compound, space group, functional, "ωp,intra [eV]"
C16 Zr2Ni, "I4/mcm, No. 140", "r2SCAN, from the optical spectrum", 3.07